DFT results

Within DFT (PBEsol), K2NaLiS2 [P-4m2, #115] (remark: doubtful) is found to have a directionally averaged hole effective mass (harmonic mean) of 1.303 m_e.
Within DFT (PBEsol), CoNi2Cd3 [P4/mmm, #123] (at the lattice parameters of CoNi2Ga3) is found to have a lowest ω_opt(Γ) (< 0 if imaginary) of 139.1 cm^-1.
Within DFT (PBEsol), In6P4SbAs [Cm, #8] ((010)-plane biaxial strain: +1.5%) is found to have a lowest ω_opt(Γ) (< 0 if imaginary) of 33.74 cm^-1.
Within r²SCAN+D4, 6H-SiC [P63mc] (+1% biaxial strain in the (10-10) plane) is found to have an E_strain of 3.656 meV/atom and a mean biaxial stress (tension positive) of 5.615 GPa.